Simulation summary

Q: What does DFT (r2SCAN) give for GaNbSc (P4/nmm, tetragonal)?
A: The ρλ figure of merit along the worst transport axis is 138 ×10⁻¹⁶ Ω m².

Task: estimate the DFT (r2SCAN) result for DyKO2 (R-3m, rhombohedral).
Answer: cell volume per atom 16 Å³ per atom